the reaction Rh(acac)(cod)* + O* → Rh(cyclo[CH2CH2CHCHCH2CHCHCH])(acac)* + OH* on Rh(111) precovered with 7.6 O per nm², 1.57 nm² cell, acac: acetylacetonate, cod: 1,5-cyclooctadiene | harmonic transition-state theory on r2SCAN+rVV10//rev-vdW-DF2 (remark: the same calculation in rev-vdW-DF2 missed its lab check on clean surfaces' barriers; the layer rearranges into a higher form than its reference, and a lower one may exist; the layer has a lower arrangement that the search missed; the search may have missed a lower arrangement of the layer; the slab's lower magnetic state isn't used; may be too fast, as any rise to the separated fragments isn't counted) | log10 k_fwd (s⁻¹ per site, unit coverages) at 200 °C: -7.1 | log10 k_fwd (s⁻¹ per site, unit coverages) at 300 °C: -3.8 | log10 k_fwd (s⁻¹ per site, unit coverages) at 400 °C: -1.4